We ran HSE on the Vac_Pd (q = 0) defect (site 1 of 3) in ordered LaPd2Ge1.5Si0.5 (P-4m2) (30-atom cell, μi = μi(pure element)) (remark: doubtful: it includes the strain energy of another functional's geometry) and found that its E_form is 2.21 eV. When the (110) surface of SrCaSn (F-43m) (10.9 Å film) is calculated with PET-OMAD-S (machine-learned potential), the γ_surf is 0.54 J/m². When FeCo3Ni2(110) surface (C2/m) (film 9.6 angstroms in thickness) is calculated with PBEsol+DMFT, the maximum dynamically screened moment of a d shell in the paramagnetic state is 2.546 μ_B and the maximum instantaneous local moment of a d shell is 2.769 μ_B. We ran HISS on TaIr7 (Fm-3m) and found that its mean density of states in a window of roughly ±0.4 eV centred on EF is 0.509 states/eV per atom. We ran TM on PtSbS (P213) and found that its mean density of states in a window of roughly ±0.4 eV centred on EF is 0.422 states/eV per atom. We ran r2SCAN+SOC on Ni2AuGa (P4/mmm) (remark: doubtful: the average over energy may be far from the value at the Fermi level itself, and can even change the other way) and found that its mean density of states in a window of roughly ±0.4 eV centred on EF is 0.635 states/eV per atom. We ran r2SCAN+rVV10 on ordered NbSe0.25S1.75 (P3m1) and found that its E_f is -1.22 eV atom⁻¹. We ran rVV10 on FeTa2S6 (Cm) (remark: doubtful) and found that its hole eff. mass (directional harmonic avg.) is 1.947 m_0. When Al substituting for Fe (8-fold site) in Fe5Ge3 (P63/mcm) (1 in 20) is calculated with PET-OMat-S (machine-learned potential), the substitution energy is 0.94 eV. When the Vac_Co (q = 0) defect (site 1 of 2) in IrCo2Ni (I-4m2) (simulation box of 32 atoms) is calculated with r²SCAN, the avg. 1NN radial relaxation around the defect (+ outward, − inward) is -0.025 Å and the maximum change in position of a host atom is 0.042 Å. When the Cr_Si defect in CoNiSi (Pnma) (1 out of 8) is calculated with GGA-PBEsol (remark: doubtful: the average over energy may be far from the value at the Fermi level itself, and can even change the other way), the mean density of states in a window of roughly ±0.4 eV centred on EF is 0.841 states/eV per atom. We ran GGA-PBEsol on a (101) slab of CoAu5 (approximately 11 Å thick, {331} in cubic notation, with silver replacing the outermost gold) and found that its electron work function is 4.55 eV. When ZrMo3S8 (P-6m2) is calculated with GFN1-xTB (tight binding), the mean density of states in a window of roughly ±0.4 eV centred on EF is 0.085 states/eV per atom. When PdAu3(10-10) surface (P63/mmc) (film 9.8 angstroms in thickness) is calculated with HSE, the electron work function is 5.19 eV. When AgCu (P4/mmm) is calculated with EAM (force field), the C44 is 57.19 GPa, the Poisson's ratio from the Hill-averaged bulk and shear moduli is 0.386, the isotropic aggregate VP is 3.997 km/s, the vt (polycrystal) is 1.723 km/s and the Debye temperature from elastic wave velocities is 235.8 K. We ran GGA-PBEsol on Ru3Co3Rh2 (Pmm2) and found that its net magnetic moment μ is 0.45 μB per atom.